According to PBEsol, ZrAsP [P4/nmm] has an E_f of -1.0 eV per atom.

At the WC level, Ca₂MgNSb [P4/mmm] shows an E_f of -1.0 eV per atom.

At the PET-OMAD-S (machine-learned potential) level, Al₂SSe₂ [Cm] shows an E_f of -0.9 eV per atom.

At the vdW-DF-cx level, antiperovskite La3AlN [Pm-3m] shows an E_f of -0.9 eV per atom.

At the r²SCAN level, Ga₃N₂As [P6₃mc] shows an E_f of -0.2 eV per atom.

According to r2SCAN+D3(BJ), LiAgGa₂Se₄ [I4̄] has an E_f of -0.8 eV per atom.

According to PET-OMat-S (machine-learned potential), Al7As5Sb2 [I-4m2] has an E_f of -0.4 eV per atom.

At the HSE06 level, MgCdHgSnO4 [Cm] (remark: doubtful: it includes the strain energy of another functional's geometry) shows an E_f of -1.2 eV per atom.

According to BEEF-vdW, HfNbRuN3 [P312] has an E_f of -0.7 eV per atom.

At the PET-OMAD-S (machine-learned potential) level, LiMgBN2 [I-4m2] shows an E_f of -1.0 eV per atom.

According to PET-MAD-S 1.6 (machine-learned potential), RaAu₂Cl₆ [Immm] has an E_f of -1.2 eV per atom.

According to MS2, MgTiIrZn [F4̄3m] has an E_f of -0.4 eV per atom.

At the LDA level, ordered Sc₂Se₀.₅S₂.₅ [Pm] (remark: doubtful: it includes the strain energy of another functional's geometry) shows an E_f of -2.0 eV per atom.

At the PET-OMat-S+D3(BJ) (machine-learned potential) level, MgCd₂Cl₆ [C2/m] shows an E_f of -1.6 eV per atom.

According to SOGGA11, Na₃WO₃F₃ [R3] (remark: doubtful: it includes the strain energy of another functional's geometry) has an E_f of -2.3 eV per atom.

According to PBEsol, YSc₂GaN₄ [Pmmm] has an E_f of -1.5 eV per atom.

At the BEEF-vdW level, In3Al3Sb5As [P3m1] (remark: doubtful: it includes the strain energy of another functional's geometry) shows an E_f of -0.1 eV per atom.

According to BEEF-vdW, RbCd₄P₂As [R3̄m] has an E_f of -0.2 eV per atom.

At the TM level, ordered PbS₀.₄Se₀.₆ [R3̄m] (remark: doubtful: it includes the strain energy of another functional's geometry) shows an E_f of -0.6 eV per atom.

According to PET-OMat-S+D3(BJ) (machine-learned potential), ordered Cs₀.₂₅Rb₀.₂₅K₀.₅Cl [P2/m] has an E_f of -2.2 eV per atom.

According to N12, TiRuCN [R3̄m] (remark: doubtful: it includes the strain energy of another functional's geometry) has an E_f of -0.2 eV per atom.

At the SCAN level, AuAlTe₂ [R3̄m] (remark: doubtful: it includes the strain energy of another functional's geometry) shows an E_f of -0.3 eV per atom.

According to MACE-MPA-0 (machine-learned potential), Pb₂AlNbO₆ [Fm3̄m] has an E_f of -2.2 eV per atom.

According to HSE06, Ga₄Al₄NAs₇ [R3m] has an E_f of -0.4 eV per atom.

According to PET-OMat-S (machine-learned potential), FeCdSn2SbAs3 [Cm] (remark: not the ground state) has an E_f of 0.0 eV per atom.

According to WC, AgAuCd₂Ga₂Te₆ [P1] (remark: doubtful: it includes the strain energy of another functional's geometry) has an E_f of -0.2 eV per atom.

According to r2SCAN+rVV10, LaScO3 [P21/m] has an E_f of -3.8 eV per atom.

According to LDA, CuPbBi [F4̄3m] has an E_f of 0.1 eV per atom.

At the r²SCAN level, tetragonal Heusler Rh₂FeSb shows an E_f of -0.3 eV per atom.

At the SOGGA level, BaO₄I₂ [Ccce] (remark: doubtful: it includes the strain energy of another functional's geometry) shows an E_f of -1.1 eV per atom.

At the PET-OMat-S (machine-learned potential) level, ordered Ga₀.₄Al₀.₆P₀.₂As₀.₈ [R3m] shows an E_f of -0.4 eV per atom.

According to PET-OMAD-S (machine-learned potential), ordered Cs₀.₅Li₀.₅AgBr₂ [I222] has an E_f of -1.1 eV per atom.